Calculated properties

## Sc2PbS4 (R-3m, no. 166)
r2SCAN+rVV10 results
effective mass of electrons: 2.01 m0

## CuLaMgP2 (P3m1, no. 156)
r2SCAN+SOC results
effective mass of electrons: 0.53 m0

## MoWSe2S2 (P1, no. 1)
r2SCAN+D3(BJ) results
remark: doubtful
effective mass of electrons: 0.66 m0

## Mg2AsSbO6 (R-3, no. 148)
r2SCAN results
effective mass of electrons: 0.44 m0

## ZnMgSi2P4 (Cm, no. 8)
r2SCAN+rVV10 results
effective mass of electrons: 0.37 m0

## YGe2NbO8 (I-4m2)
LDA results
effective mass of electrons: 1.81 m0

## Al2Ag2SO3 (Pc, no. 7)
LDA results
effective mass of electrons: 0.27 m0

## HgZnAgI5 (P1, no. 1)
r2SCAN+D3(BJ)-ATM results
effective mass of electrons: 0.48 m0

## HgPb2Se2Te (P-3m1, no. 164)
r2SCAN results
remark: doubtful: the gap is so narrow that the bands may be inverted
effective mass of electrons: 0.18 m0

## Po3SeS5 (P1, no. 1)
HSE06+D3(BJ) results
remark: doubtful
effective mass of electrons: 0.47 m0

## YClIBr (C2, no. 5)
rVV10 results
effective mass of electrons: 1.24 m0

## TaRhBa2O6 (Fm-3m, no. 225)
PBEsol results
remark: doubtful
effective mass of electrons: 0.43 m0

## Li5InF8 (I-4m2)
HISS results
effective mass of electrons: 0.79 m0

## Mo2NaK3O8 (P-3m1, no. 164)
r2SCAN results
remark: doubtful
effective mass of electrons: 4.99 m0

## BaCsBr3 (R-3c, no. 167)
PBEsol results
effective mass of electrons: 0.40 m0

## Ga3AlSbAs3 (Pm, no. 6)
rMS-RPBEl results
remark: doubtful: the gap is so narrow that the bands may be inverted
effective mass of electrons: 0.05 m0

## Sc2Sr2O5 (P4/mmm, no. 123)
BLYP results
effective mass of electrons: 0.79 m0

## RbSiH3 (P21/m)
LDA results
effective mass of electrons: 1.04 m0

## Al2STe2 (Imm2, no. 44)
SCAN+rVV10 results
effective mass of electrons: 0.37 m0

## CoLuH6 (R-3m, no. 166)
r2SCAN results
effective mass of electrons: 0.65 m0

## Y2MgGeN4 (I-42m, no. 121)
M11-L results
effective mass of electrons: 0.32 m0

## W4SeS3Te4 (Cm)
HSE06+D3(BJ) results
remark: doubtful
effective mass of electrons: 0.55 m0

## LiLuSTe (R-3m, no. 166)
TASK results
remark: doubtful
effective mass of electrons: 1.02 m0

## BaCaF2Br2 (P4mm)
r2SCAN results
effective mass of electrons: 0.58 m0

## Mg2SeTe (P4/mmm, no. 123)
r2SCAN results
effective mass of electrons: 0.26 m0

## BiLaNa2TeS3 (Pm, no. 6)
LDA results
remark: doubtful
effective mass of electrons: 0.30 m0

## CaBa2Cl6 (P-62m, no. 189)
LDA results
effective mass of electrons: 0.56 m0

## RbLi2PSe3S (Cm, no. 8)
r2SCAN+D4 results
effective mass of electrons: 0.60 m0

## ScBiSb2S6 (R3m, no. 160)
HSE06+D3(BJ) results
effective mass of electrons: 0.27 m0

## CaSrRa2Br8 (C2/m, no. 12)
HSE06 results
effective mass of electrons: 0.31 m0

## CdMg2S2Se (Cmc21, no. 36)
PBEsol results
effective mass of electrons: 0.21 m0

## OsSrCs2O6 (Fm-3m, no. 225)
MN15-L results
effective mass of electrons: 0.81 m0